Simulation summary

Formula  Space group  System  Functional  Remark  Q (V_Rh mechanism, equilibrium, Rh-rich, from the most stable site) [eV]  Equilibrium Ea for Rh-vacancy-assisted diffusion from the ground-state site, Si-rich [eV]
RhSi  Pnma  dissolved Mo, rich limits set by the pure elements or spontaneous vacancies, ignoring other compounds  RPBE on r²SCAN geometries  the same calculation in r2SCAN missed its lab check; this route is in doubt  5.11  3.47